Simulation summary

Within r2SCAN+D3(BJ), sulfuric anhydride (space group P21/c, No. 14) (remark: without LO-TO splitting) is found to have a highest zone-center phonon frequency of 1527 cm-1.